Task: estimate the DFT-PBE result for titanium dioxide (P41212, No. 92) (at p = 4.5 GPa).
Answer: enthalpy difference with respect to the Fd-3m structure -164.3 meV atom⁻¹